First-principles data

formula, space group, case, method, remark, total magnetic moment per cell [μB], largest atomic spin magnetic moment [μB]
W4Se3Te5, P3m1, "Sb substituting for Te (Sb(Te)) (site 3 of 5), 1 out of 15", r²SCAN+rVV10, doubtful, 0.495, 0.095